First-principles data

Calculations on a phosphorus dopant on a carbon site in HfZr2CN2 (space group #139) (1 in every 5 substituted) with AM05 yield a density of electronic states g(E) within roughly 0.4 eV on either side of the Fermi level of 0.286 states/eV per atom. Calculations on a neutral vacant rhodium site (site 1 of 2) in Ta2Rh3 (space group #43) (30 atoms per supercell) with SOGGA yield a density of electronic states g(E) within roughly 0.4 eV on either side of the Fermi level of 0.689 states/eV per atom. With r2SCAN, we obtain for a manganese dopant on a tellurium site in TeO3 (space group #167) (12.5% Mn doping) a total spin moment per cell of 1 μ_B and a highest spin moment of any atom of 2.088 μ_B. Calculations on CoNiSi(001) surface (space group #62) (d_slab = 14.0 Å) with PBEsol yield an average nearest-neighbour interatomic distance of 2.273 Å, a vertical distance between the film's topmost and bottommost nuclei of 12.83 Å and a smallest interatomic separation of 2.185 Å. With r²SCAN+SOC, we obtain for Zr2Pt3PdSi4 (space group #115) (remark: doubtful: the average over energy may be far from the value at the Fermi level itself, and can even change the other way) a density of electronic states g(E) within roughly 0.4 eV on either side of the Fermi level of 0.361 states/eV per atom. With HSE06, we obtain for KBr3 (space group #2) a calculated E_g^dir of 2.315 eV. With PBEsol, we obtain for the (001) surface of Y4CoPd (space group C2/c) (10.2 Å film) an electron work function of 3.0 eV. Calculations on CrPt4 (space group #87) with PBEsol yield a V/N of 14 Å³ per atom. With r2SCAN, we obtain for the (110) surface of TiTa2NbC4 (space group P4/mmm) (6.6 Å film) a surface energy γ of 1.6 J/m^2. With r2SCAN, we obtain for TaNb3Mn2In2 (space group I4/mmm) a V/N of 17 Å³ per atom. Calculations on the neutral carbon self-interstitial in MgSc2CSb (space group #123) (30-site supercell, all Δμ = 0 relative to the elemental phases) with PBEsol yield a defect formation enthalpy ΔH_f of 1.1 eV. With PBEsol, we obtain for Mg2SeTe(10-10) surface (space group #166) (d_slab = 10.4 Å) a valence band maximum below the vacuum level of 4.2 eV. Calculations on CaSc2Pd2(100) surface (space group #127) (d_slab = 7.8 Å) with r²SCAN+SOC yield a density of electronic states g(E) within roughly 0.2 eV on either side of the Fermi level of 0.871 states/eV per atom. With r2SCAN, we obtain for a cobalt dopant on a chromium site (site 2 of 2) in Cr4AuGeC2 (space group #187) (1 in every 16 substituted) (remark: doubtful: the cells may be in different spin or electronic states, so their differences needn't come from the stated change) an energy of substitution of -2.8 eV. Calculations on the neutral boron interstitial in Y2Ir4GeSi3 (space group #115) (30-site supercell, all Δμ = 0 relative to the elemental phases) with optB88-vdW (remark: doubtful: it includes the strain energy of another functional's geometry) yield a defect formation enthalpy ΔH_f of 1.4 eV. With GAM, we obtain for a niobium dopant on a zirconium site (site 3 of 6) in Zr6O11 (space group #25) (16.7% Nb doping) a calculated largest eigenvalue gap in the neighborhood of the Fermi level of 2.031 eV and a calculated HOMO-LUMO gap of 0.057 eV. With rev-vdW-DF2, we obtain for HfTi2Se (space group Cmcm) a density of electronic states g(E) within roughly 0.2 eV on either side of the Fermi level of 0.708 states/eV per atom. Calculations on a zinc dopant on a silicon site in B20 NiSi (space group #198) (1 in every 16 substituted) with PBEsol yield an energy of substitution of -0.6 eV. With LDA, we obtain for YMn2GeSi (space group I4mm) a net spin moment of 0.7 μ_B/atom. With r2SCAN, we obtain for Ba3CaRu2O8Cl (space group #8) (intermediate defect pair) (remark: doubtful: the cells may be in different spin or electronic states, so their differences needn't come from the stated change) a pair interaction energy E_int (negative values indicate attraction) of -1.961 eV. With PBE0+SOC, we obtain for CdZnSeTe (space group #1) a calculated largest eigenvalue gap in the neighborhood of the Fermi level of 1.893 eV and a calculated HOMO-LUMO gap of 1.893 eV. Calculations on SrHF(100) surface (space group #129) (d_slab = 14.3 Å) with HSE06 yield a calculated bandgap of 3.9 eV. With r2SCAN, we obtain for Hf2CoNi6 (space group C2/m) a net spin moment of 0.3 μ_B/atom. Calculations on a cadmium dopant on a niobium site in A15 Nb3Si (1 in every 24 substituted) with HSE06 yield an energy of substitution of 0.9 eV.